{"formula": "bare TiO2 anatase (001)", "case": "etch step CF4(g) → CF3 (on 1 O and 1 Ti) + F (on 1 Ti), with the surface's Ti-O parted (CF4 breaking its C-F bond), surface unit cell of 1.28 nm²", "xc": "r²SCAN+rVV10", "remark": "not checked against measurements; the surface is metastable, as it has a lower form", "initial-state adsorption energy E_ads (negative values indicate binding) [eV]": -0.29, "reaction energy with the separated reactants as the zero of energy [eV]": -2.69}
{"formula": "gaseous Rh(NH2)3F3", "xc": "PBE0-D3(BJ)//ωB97X-D3(BJ)", "remark": "spin-contaminated", "energy of the quartet relative to the doublet [kJ/mol]": 10.4}
{"formula": "hydroxylated (1-102) surface of α-Al2O3 with OH coverages of 4.1 nm⁻² (terminal) and 4.1 nm⁻² (bridging)", "case": "Cl atom (in ClH2Si; bonded to Si) of reacted SiH2Cl2 (split into ClH2Si (on O) and Cl (on Al)), adsorption density 0.82 nm⁻²", "xc": "r²SCAN ΔSCF on r²SCAN+rVV10 geometries", "remark": "not checked against measurements; other products may be lower", "chemical shift ΔEb of the chlorine 2p3/2 binding energy relative to chlorine bonded to silicon in SiH2Cl2 vapour [eV]": -0.48, "initial-state component of the Cl 2p3/2 binding energy shift with respect to Cl bound to Si in gaseous SiH2Cl2 [eV]": 0.69, "final-state term of ΔBE(Cl 2p3/2) vs. gas-phase SiH2Cl2 (reference Cl bonded to Si) [eV]": -1.17}
{"formula": "amorphous InGaZnO4", "case": "O atom (bonded to 1 In, 1 Ga and 1 Zn; 3.44 Å from the defect) at an O vacancy holding one H (charge -1; as H on metal; the missing O was bonded to 3 In; nearest metals In at 1.7 Å, In at 1.8 Å, In at 2.2 Å, Zn at 3.1 Å and In at 3.2 Å)", "xc": "LAK on r²SCAN geometries", "remark": "such values missed their lab check; a learned potential made the glass; it may ionize in a larger cell; metals trap two of the electrons, and in HSE06 such forms are almost never as stable as charge +1", "¹⁷O QCC (C_Q) [MHz]": 4.46}
{"formula": "amorphous In2O3", "case": "O atom (bonded to 3 In at 2.06 to 2.13 Å), quenched structure 6, no defects", "xc": "DFT-r2SCAN", "remark": "such values missed their lab check; a learned potential made the glass", "¹⁷O QCC (C_Q) [MHz]": 3.28, "electric field gradient asymmetry parameter": 0.18}
{"formula": "reaction Ti(CH3NCH2)(N(CH3)2)* → Ti(N(CH3)2)* + CH3NCH2* on Si/Ti-terminated Ti5Si3(0001)", "xc": "harmonic transition-state theory on rev-vdW-DF2", "remark": "this method missed its lab check on barriers; the program warned about an electronic state", "log10(kf/s⁻¹) at 200 °C": 5.2, "log10(kf/s⁻¹) at 300 °C": 6.6, "log10(kf/s⁻¹) at 400 °C": 7.6, "common logarithm of the rate constant of the back reaction in s⁻¹ per site, at 300 °C and unit coverages": 9.9}
{"formula": "(001)-oriented monoclinic HfO2 between two (111)-oriented TiN electrodes", "case": "interstitial N (1.4 Å outside the electrode's outer plane; nearest its centre are N at 0.0 Å, Ti at 2.1 Å and Hf at 2.1 Å) in a stack", "xc": "PBEsol on r²SCAN geometries", "remark": "atoms' shifts narrowly missed their lab check; one small model of the interface", "initial-state shift in the 1s binding energy of one nitrogen atom caused by the defect centered 3.1 Å away [eV]": 0.05, "initial-state shift in the 1s binding energy of one oxygen atom caused by the defect centered 3.1 Å away [eV]": 0.08, "initial-state shift in the 1s binding energy of one nitrogen atom caused by the defect centered 3.3 Å away [eV]": 0.02, "initial-state shift in the 1s binding energy of one oxygen atom caused by the defect centered 3.4 Å away [eV]": -0.11}
{"formula": "CO adsorbed on the Pt(111)(2×2)-O surface with O in fcc hollows at 1/4 ML", "case": "molecularly adsorbed at 0.94 per nm²", "xc": "r²SCAN+rVV10", "remark": "at best metastable, as a reacted form is lower in r2SCAN+rVV10; a bond of the surface opens", "Bader charge on the adsorbate (net, positive for electron loss) [e]": 0.66, "change in surface work function due to the adsorbate [eV]": 0.48}
{"formula": "magnesium monoxide", "sg": "Fm-3m, No. 225", "case": "Li substituting for Mg, charge 0, spin 1/2, about C4v symmetry, nucleus: O with 6 Mg at 2.08 to 2.14 Å, 2.94 Å from the atom with the most spin, mean of 4 alike", "xc": "DFT-HSE06", "remark": "HSE06, which gave the structure, may spread the hole too far", "isotropic hyperfine interaction with the oxygen-17 nucleus [MHz]": -2.17, "uniaxial hyperfine constant b of the oxygen-17 nucleus (A∥ = a + 2b) [MHz]": -6.07, "e²qQ/h for ¹⁷O [MHz]": -0.83, "asymmetry parameter η": 0.44, "atomic spin population (Voronoi partitioning) [electrons]": 0.034, "site-projected net spin of s character (PAW sphere) [electrons]": 0.001}
{"formula": "amorphous phase of In-Ga-Zn-O with 4:1:1 cation stoichiometry", "case": "O atom (bonded to 1 In, 1 Ga and 1 Zn; to 2 In, 1 Ga and 1 Zn without the defect; 3.11 Å from the defect) at an O vacancy holding one H (charge +1; as H on metal; the missing O was bonded to 4 In; nearest metals In at 2.1 Å, In at 2.3 Å, In at 2.5 Å, In at 2.6 Å and Ga at 3.3 Å)", "xc": "DFT-r2SCAN", "remark": "not checked against measurements; a learned potential made the glass; without the cell's charged background, about 0.2 eV higher per unit of positive charge; with the core hole its sign may differ", "initial-state O 1s binding energy relative to the average for oxygen in the defect-free film [eV]": -0.11, "initial-state O 1s core-level binding energy shift relative to the same atom in the defect-free structure [eV]": -0.10}
{"formula": "a-WO3", "case": "reaction W-O + HBr → W-Br + H-O of one molecule with one W-O bond, minimum over the sampled bonds of this type", "xc": "rev-vdW-DF2 on r²SCAN+rVV10 geometries", "remark": "barely checked against measurements; a learned potential made the glass; its cells are open ones, with large voids; probably about 0.2 eV too low, to judge by coupled cluster on molecules; the search is unsure in glasses with a metal; the molecule may have easier ways to react; the attacked bond doesn't fully break", "E(TS) − E(free molecule) − E(empty glass) [eV]": -0.14}
{"formula": "first transition state in the aqueous cleavage of the Si-C bond of SiF3-C2H5 (a cluster model of a low-k film, as made or after a plasma) by OH⁻", "case": "3 further explicit waters, etchant at 1 mol/L, associative path; at this point: Si-O forms and H transfer", "xc": "ωB97M-V/SMD//B3LYP-D4", "Si(central)–C(leaving) Wiberg index": 0.82, "IAO-derived charge of the silicon center [e]": 2.00, "leaving C atom charge (IAO) [e]": -0.76, "WBI of the forming Si–O bond": 0.06}
{"formula": "near-interface V_As in a pseudomorphic In0.5Ga0.5As/InP(001) heterostructure", "case": "in the In0.5Ga0.5As, 9.6 Å away from interface 2, site bonded to 2 gallium and 2 indium atoms", "xc": "HISS", "remark": "one site in one model; the defect moves or rebonds away from this site; not converged with the cell's size; the same calculation in HSE06 missed its lab check", "effective correlation energy U for defect charge q = -2 [eV]": -0.29}
{"formula": "WOCl4 on the bare molybdenum (110) surface", "case": "coverage 0.89 per nm², reacted: split into WOCl3 (on Mo) and Cl (on Mo), 1 W-Cl bond opened", "xc": "rev-vdW-DF2", "remark": "the same calculation in r2SCAN+rVV10 missed its lab check; other products may be lower", "reactive adsorption energy E_ads vs. gas-phase adsorbate (more negative = stronger binding) [eV]": -5.93}
{"formula": "diamond cubic Si", "sg": "Fd-3m", "case": "S on Si's site next to interstitial O, net spin 0 μB at charge +2 and 1 μB at charge +1", "xc": "HISS", "remark": "such values missed their lab check", "E_rel (q = +2, from the q = +1 geometry) [eV]": 0.31, "dimensionless Huang–Rhys coupling constant S for the defect relaxing in charge state +2 from its charge +1 geometry": 13, "energy of the effective phonon mode at charge +2, 1D configuration coordinate for the +2/+1 transition [meV]": 24, "E_rel (q = +1, from the q = +2 geometry) [eV]": 0.26, "dimensionless Huang–Rhys coupling constant S for the defect relaxing in charge state +1 from its charge +2 geometry": 12, "energy of the effective phonon mode at charge +1, 1D configuration coordinate for the +2/+1 transition [meV]": 22}
{"formula": "wurtzite ZnO", "sg": "P63mc", "case": "Na on Zn's site next to Si on Zn's site, charge +1, C1 symmetry", "xc": "RPBE at r²SCAN's lattice", "⟨d(Si–O)⟩ over 4 O neighbors of the defect Si [angstrom]": 1.663}